DFT results

- LaRhGa (P63/mmc, hexagonal): DFT (PBEsol) (remark: without LO-TO splitting) highest optical phonon frequency at Γ 214 cm^-1
- Ca2CuFeO3Se (P4/nmm, tetragonal): DFT (PBEsol) (remark: without LO-TO splitting) highest optical phonon frequency at Γ 615 cm^-1
- NiPo (P63/mmc, hexagonal): DFT (LDA) (remark: without LO-TO splitting) highest optical phonon frequency at Γ 182 cm^-1
- Sr2CoTcO6 (I4/m, tetragonal): MACE-MPA-0 (machine-learned potential) (remark: not the ground state; without LO-TO splitting) highest optical phonon frequency at Γ 614 cm^-1
- LaRhSiN (P4/nmm, tetragonal): DFT (PBEsol) (remark: without LO-TO splitting) highest optical phonon frequency at Γ 777 cm^-1
- Nb2MoZn (P4/mmm, tetragonal): DFT (PBEsol) (remark: without LO-TO splitting) highest optical phonon frequency at Γ 254 cm^-1
- Hf2Zr3Rh3 (Immm): DFT (PBEsol) (remark: without LO-TO splitting) highest optical phonon frequency at Γ 204 cm^-1
- InGaSe3 (Cc, monoclinic): PET-OMAD-S (machine-learned potential) (remark: without LO-TO splitting) highest optical phonon frequency at Γ 265 cm^-1
- SrCaAg3 (Cmcm, orthorhombic): PET-MAD-S 1.6 (machine-learned potential) (remark: without LO-TO splitting) highest optical phonon frequency at Γ 178 cm^-1
- Ta4W3 (Cm, monoclinic): DFT (PBEsol) (remark: without LO-TO splitting) highest optical phonon frequency at Γ 196 cm^-1
- K2HfH6 (P-62m): PET-OMAD-S (machine-learned potential) (remark: without LO-TO splitting) highest optical phonon frequency at Γ 1403 cm^-1
- ScRuNiSi2 (I-4m2, tetragonal): SevenNet-0 (machine-learned potential) (remark: without LO-TO splitting) highest optical phonon frequency at Γ 466 cm^-1
- LaPd7As2 (I4/mmm, tetragonal): MACE-MPA-0 (machine-learned potential) (remark: without LO-TO splitting) highest optical phonon frequency at Γ 184 cm^-1
- Hf2CrN3 (I4/mmm, tetragonal): PET-OMat-S (machine-learned potential) (remark: without LO-TO splitting) highest optical phonon frequency at Γ 670 cm^-1
- Hf2SSe3 (Pmn21, orthorhombic): rVV10 (remark: without LO-TO splitting) highest optical phonon frequency at Γ 284 cm^-1
- La3AuZn2 (P4/mmm): DFT (PBEsol) (remark: without LO-TO splitting) highest optical phonon frequency at Γ 123 cm^-1
- AlNbO4 (P2/c): DFT (PBEsol) (remark: without LO-TO splitting) highest optical phonon frequency at Γ 828 cm^-1
- La5RuTe4 (I4/m, tetragonal): DFT (PBEsol) (remark: without LO-TO splitting) highest optical phonon frequency at Γ 144 cm^-1
- Tl2ZnF4 (I4/mmm, tetragonal): DFT (PBEsol) (remark: without LO-TO splitting) highest optical phonon frequency at Γ 384 cm^-1
- RhNi3 (Pmmn): DFT (PBEsol) (remark: without LO-TO splitting) highest optical phonon frequency at Γ 284 cm^-1
- WMoSSe3 (Pmc21, orthorhombic): MACE-MPA-0+D3(BJ) (machine-learned potential) (remark: without LO-TO splitting) highest optical phonon frequency at Γ 393 cm^-1
- Ti6Ga2C (Fm-3m, cubic): PET-OMat-S (machine-learned potential) (remark: without LO-TO splitting) highest optical phonon frequency at Γ 610 cm^-1
- AuGaSe2 (P42/m, tetragonal): DFT (PBEsol) (remark: without LO-TO splitting) highest optical phonon frequency at Γ 279 cm^-1
- Sn2InSbSe5 (Cmc21): r²SCAN+rVV10 (remark: without LO-TO splitting) highest optical phonon frequency at Γ 243 cm^-1